Crystal & Functional & Remark & Result \\
\hline
single hydrogen atom on the (100) face of molybdenum & r2SCAN+rVV10 & this method missed its lab check on barriers; the search for paths was incomplete; the slab's magnetism may be an artefact & lowest-barrier direction's hop activation energy 0.264 eV; second-lowest directional hopping barrier for surface diffusion 0.264 eV \\
single W adatom on Cu(100) with 0.25 ML Ag substituted into the top layer & r2SCAN+rVV10 & not checked against measurements; the search for paths was incomplete; the adatom is metastable, as it's lower once it enters or rearranges the surface; the added element's arrangement is assumed & lowest-barrier direction's hop activation energy 0.624 eV; surface exchange barrier 0.243 eV \\
a single Ti adatom on bare InP(110) & rev-vdW-DF2 & the same calculation in r2SCAN+rVV10 missed its lab check on barriers; the adatom is metastable, as it's lower once it enters or rearranges the surface; it lies within the top layers, so is no ordinary adatom; assumes that the spin changes freely along the path & lowest-barrier direction's hop activation energy 1.393 eV; second-lowest directional hopping barrier for surface diffusion 2.387 eV \\
single antimony atom on the (100) face of nickel & RPBE & the same calculation in r2SCAN+rVV10 missed its lab check on barriers & lowest-barrier direction's hop activation energy 0.729 eV; surface exchange barrier 1.179 eV \\
a single W adatom on two layers of pseudomorphic Cu on Ir(111) & r2SCAN+rVV10 & not checked against measurements; the adatom is metastable, as it's lower once it enters or rearranges the surface; it may sink or react before it hops; it's partly embedded in the top layer; functionals disagree on its spin; the added element's arrangement is assumed & lowest-barrier direction's hop activation energy 0.448 eV \\
single nitrogen atom on the (100) face of tantalum & RPBE & the same calculation in r2SCAN+rVV10 missed its lab check on barriers & lowest-barrier direction's hop activation energy 1.319 eV \\
single sulfur atom on the (101̄0) face of ruthenium & r2SCAN+rVV10 & this method missed its lab check on barriers; the slab's magnetism may be an artefact & lowest-barrier direction's hop activation energy 0.591 eV \\
single aluminum atom on the (100) face of gold & RPBE & the same calculation in r2SCAN+rVV10 missed its lab check on barriers & lowest-barrier direction's hop activation energy 0.835 eV; surface exchange barrier 0.007 eV \\
single Ru atom adsorbed on the bare (1̄11) surface of monoclinic HfO₂ & HSE06//r2SCAN+rVV10 & the same calculation in r2SCAN+rVV10 missed its lab check on barriers; the adatom is metastable, as it's lower once it enters or rearranges the surface; it may sink or react before it hops & lowest-barrier direction's hop activation energy 1.023 eV; second-lowest directional hopping barrier for surface diffusion 1.170 eV \\
a single Cu adatom on Al(111) under 3% of biaxial compression & RPBE & not checked against measurements & lowest-barrier direction's hop activation energy 0.043 eV; surface exchange barrier 0.522 eV \\
single nickel atom on the (110) face of silver & DFT-PBEsol & the same calculation in r2SCAN+rVV10 missed its lab check on barriers; the adatom is metastable, as it's lower once it enters or rearranges the surface & lowest-barrier direction's hop activation energy 0.364 eV; second-lowest directional hopping barrier for surface diffusion 1.615 eV; surface exchange barrier 0.315 eV \\
a single Au adatom on monolayer MoTe2 & r2SCAN+rVV10 & this method missed its lab check on barriers & lowest-barrier direction's hop activation energy 0.152 eV \\
a single Ru adatom on bare rutile TiO2(110) & HSE06//r2SCAN+rVV10 & the same calculation in r2SCAN+rVV10 missed its lab check on barriers; the adatom is metastable, as it's lower once it enters or rearranges the surface; assumes that the spin changes freely along the path; depends on the slab's thickness & lowest-barrier direction's hop activation energy 0.169 eV \\
one Co adatom on Co(0001) with substitutional Pt at x = 0.25 in the first atomic layer & RPBE & not checked against measurements; the added element's arrangement is assumed & lowest-barrier direction's hop activation energy 0.475 eV \\
single Re atom adsorbed on Si(111) with a monolayer of F (one atop each top-layer Si atom) & r2SCAN+rVV10 & this method missed its lab check on barriers; the adatom is metastable, as it's lower once it enters or rearranges the surface; it may sink or react before it hops; an idealized termination & lowest-barrier direction's hop activation energy 2.013 eV \\
a single Pd adatom on Ti(0001) & r2SCAN+rVV10 & this method missed its lab check on barriers & lowest-barrier direction's hop activation energy 0.150 eV \\
single Ag adatom on uncoated InAs(110) & DFT-PBEsol & the same calculation in r2SCAN+rVV10 missed its lab check on barriers & lowest-barrier direction's hop activation energy 0.128 eV \\
single Nb adatom on uncoated AlN(101̄0) & HSE06//r2SCAN+rVV10 & the same calculation in r2SCAN+rVV10 missed its lab check on barriers; assumes that the spin changes freely along the path; functionals disagree on its spin & lowest-barrier direction's hop activation energy 0.679 eV; second-lowest directional hopping barrier for surface diffusion 2.179 eV \\
single osmium atom on the (110) face of rhodium & RPBE & the same calculation in r2SCAN+rVV10 missed its lab check on barriers; functionals disagree on its spin & lowest-barrier direction's hop activation energy 0.597 eV; second-lowest directional hopping barrier for surface diffusion 1.809 eV; surface exchange barrier 0.562 eV \\
a single Al adatom on monolayer WSe2 under 3% of biaxial tension & rev-vdW-DF2 & the same calculation in r2SCAN+rVV10 missed its lab check on barriers & lowest-barrier direction's hop activation energy 0.278 eV \\
Y/β-Si₃N₄(0001) (single adatom, clean surface) & DFT-PBEsol & the same calculation in r2SCAN+rVV10 missed its lab check on barriers; the adatom is metastable, as it's lower once it enters or rearranges the surface; it may sink or react before it hops; the surface is metastable, as it has a lower form & lowest-barrier direction's hop activation energy 2.077 eV \\
single silver atom on the (100) face of iron & RPBE & the same calculation in r2SCAN+rVV10 missed its lab check on barriers & lowest-barrier direction's hop activation energy 0.348 eV; surface exchange barrier 0.867 eV \\
isolated Al_ad on Pt(111) (biaxial tension, ε = 1.5%) & r2SCAN+rVV10 & not checked against measurements; the slab's magnetism may be an artefact & lowest-barrier direction's hop activation energy 0.268 eV \\
single In adatom on uncoated TiC(100) & rev-vdW-DF2 & the same calculation in r2SCAN+rVV10 missed its lab check on barriers & lowest-barrier direction's hop activation energy 0.139 eV \\
a single B adatom on bare RuAl(110) & r2SCAN+rVV10 & this method missed its lab check on barriers; the program warned about an electronic state; the slab's magnetism may be an artefact & lowest-barrier direction's hop activation energy 1.762 eV \\
Cr adatom/4H-SiC(0001):H (one H on each outermost Si) & rev-vdW-DF2 & the same calculation in r2SCAN+rVV10 missed its lab check on barriers & lowest-barrier direction's hop activation energy 0.030 eV \\
single Si adatom on uncoated ZrN(100) & r2SCAN+rVV10 & this method missed its lab check on barriers; the program warned about an electronic state & lowest-barrier direction's hop activation energy 2.123 eV \\
single Ag adatom on monolayer h-BN & rev-vdW-DF2 & the same calculation in r2SCAN+rVV10 missed its lab check on barriers; the search for paths was incomplete; the saddle is unconfirmed & lowest-barrier direction's hop activation energy 0.003 eV \\
Au adatom on single-layer 1T-PtSe₂ & r2SCAN+rVV10 & this method missed its lab check on barriers; may depend on the cell and k-mesh & lowest-barrier direction's hop activation energy 0.222 eV \\
single aluminum atom on the (100) face of niobium & DFT-PBEsol & the same calculation in r2SCAN+rVV10 missed its lab check on barriers & lowest-barrier direction's hop activation energy 1.149 eV; surface exchange barrier 1.292 eV \\
Fe_1 on monolayer WS₂ & HSE06//r2SCAN+rVV10 & the same calculation in r2SCAN+rVV10 missed its lab check on barriers; assumes that the spin changes freely along the path & lowest-barrier direction's hop activation energy 0.588 eV \\
single zinc atom on the (0001) face of magnesium & r2SCAN+rVV10 & this method missed its lab check on barriers & lowest-barrier direction's hop activation energy 0.047 eV; surface exchange barrier 0.561 eV \\